Calculated properties

formula, case, functional, remark, work function φ [eV]
SnCuO₂, "two-dimensional crystal, uniaxial strain of +1.6% in the sheet plane, transverse to the shortest primitive vector", optB86b-vdW, doubtful, 5.5
SnHfSe₄, two-dimensional crystal, DFT (PBE), -, 5.7
MoTaS₄, two-dimensional crystal, DFT (LDA), -, 6.1
MoTiTe₄, two-dimensional crystal, DFT (LDA), doubtful, 5.2
RuIrCl₆, "two-dimensional crystal, uniaxial ε = +2% along the shortest lattice translation", DFT (PBEsol), -, 5.8
niobium(IV) oxide (NbO₂), two-dimensional crystal, DFT (PBEsol), -, 7.1
ordered Hf₀.₇₅Zr₀.₂₅Se₁.₇₅Te₀.₂₅, two-dimensional crystal, DFT (PBE), doubtful, 5.0
TaCrSe₄, two-dimensional crystal, HSEsol, doubtful: this k-mesh is coarse for a metal, 5.6
ReMoNb₂SeS₇, "two-dimensional crystal, isotropic in-plane strain of -1.5%", revPBE, doubtful, 5.3
NbZrS2Te2, "sheet, +2.4% biaxial strain in its plane", DFT (PBEsol), -, 4.8
TiMoZr₂Se₈, two-dimensional crystal, WC, -, 5.2
NbTaPdSe₆, "two-dimensional crystal, isotropic in-plane strain of +4.8%", DFT (LDA), -, 5.5
ZrSnSe4, sheet, PBE+SOC, -, 5.8
MoTiSeTe₃, "two-dimensional crystal, lattice parameters set to WMoSeTe₃ values", WC, doubtful, 5.0
ReSSe, two-dimensional crystal, DFT (r2SCAN), doubtful, 4.4
niobium(IV) selenide (NbSe₂), "two-dimensional crystal, uniaxial strain of +2.4% in the sheet plane, transverse to the shortest primitive vector", revPBE, -, 5.5